Crystal & Case & Functional & Calculated energy gap [eV] \\
\hline
AlBr$_3$ (aluminum bromide) & 2D sheet & DFT-PBE & 4.1 \\